Simulation summary

crystal & system & method & remark & ΔE relative to the O-site average, q = +1 [eV] \\
\hline
low-density a-InGaZnO₄ (4.75 g/cm³) with interstitial H & mean over O[2Ga+1Zn] environments & r2SCAN & a learned potential made the glass; not checked against measurements & 0.07 \\